At the HSE06 level, tantalum-site tungsten (W_{Ta}) in KLa₂TaO₆ in R3 (1 in every 4 substituted) shows a lattice constant a of 6.080 Å, a lattice constant c of 14.38 Å, a mean distance from the doped site to its 6 nearest neighbours of 1.977 Å and a change in volume per atom of -0.611 %.

According to HSE06, the (11-20) surface of FeIr2Pd in R3m (5.4 Å film) has a density of states within about 0.2 eV of the Fermi level of 0.509 states/eV per atom, a spin polarisation near the Fermi level of 8.18 % and a largest spin moment on one atom of 3.419 μB.

According to vdW-DF-cx, iridium-site platinum (Pt_{Ir}) (5-fold site) in LaIr₂SnGe in Cmme (1 in every 12 substituted) (remark: doubtful: it includes the strain energy of another functional's geometry) has a substitution energy of -0.76 eV.

At the HSE06 level, CaSc₂Zn₉ in C2/m shows a density of states within about 0.4 eV of the Fermi level of 0.419 states/eV per atom.

At the HISS level, the HfZrGe₂(010) surface in Pmc2₁ (d_slab = 10.7 Å) shows a work function of 3.87 eV.

At the SCAN+rVV10 level, the KCoCl₃(10-10) surface in P6₃/mmc (d_slab = 5.9 Å) (remark: doubtful: it includes the strain energy of another functional's geometry) shows a surface energy of 0.14 J/m2.

According to PBEsol, BaPbAl₄S₈ in P422 has an energy of mixing from BaAl2S4 and PbAl2S4 in the P4/nbm structure of 4.023 meV/atom.

According to WC, Fe substituting for Cu in chalcopyrite CuBSe2 in I-42d (1 in 8) has a theoretical widest gap near the Fermi level of 0.702 eV and a theoretical gap between filled and empty levels of 0.702 eV.

At the PBEsol level, VSnS4 in P21/c (remark: without LO-TO splitting) shows a top optical phonon of 331 cm-1.

According to r2SCAN, the LaRhGe(001) surface in C2/m (d_slab = 20.7 Å) has a surface energy of 0.87 J/m2.

According to r2SCAN, Nb₃S₅ in P1 has a lattice constant a of 5.837 Å, a lattice constant b of 7.149 Å and a lattice constant c of 7.918 Å.

At the r2SCAN level, the Mg₂Pb₂Se₃Te(010) surface in P1 (d_slab = 10.4 Å) (remark: doubtful: the cell's symmetry or starting geometry may have kept it from a lower structure) shows a surface energy of 0.43 J/m2.

According to rev-vdW-DF2, a sheet of VSn2S4Se2 in C2/m (1 layer) has a density of states within about 0.2 eV of the Fermi level of 0.507 states/eV per atom, a spin polarisation near the Fermi level of 74.53 % and a largest spin moment on one atom of 0.979 μB.

At the AK13 level, ZnSiO₃ (zinc metasilicate) in R3c shows a mean electron mass of 0.36 m_e.

According to r2SCAN, the CoPd₂(100) surface in C2/m (d_slab = 19.4 Å) has a work function of 4.61 eV.

At the TM level, Ga₂Si₂O₇ in C2/m (remark: doubtful: it includes the strain energy of another functional's geometry) shows an energy of formation of -2.41 eV/atom.